Calculated properties

According to r²SCAN, the La-Ag compound La5Ag (P4/mmm) (+3% biaxial strain parallel to (110), zero out-of-plane strain) has a minimum optical phonon frequency ω_min at the Γ point (imaginary modes negative) of 36.42 cm-1.

At the GGA-PBEsol level, the Mg-Rh-Al compound Mg3Rh4Al (P4/mmm) shows an elastic stiffness coefficient c33 of 208.6 GPa, an elastic stiffness coefficient c44 of 89.37 GPa, a Poisson's ratio (Voigt–Reuss–Hill average) of 0.272, a polycrystalline longitudinal elastic wave velocity vl of 5.743 km/s, a speed of sound (shear waves, polycrystal) of 3.214 km/s and a Debye temperature from elastic wave velocities of 439.7 K.